{"compound": "Mg1 Na7 Pd1 Sr1", "space_group": "P4mm", "method": "r²SCAN", "E_f [eV per atom]": -0.09}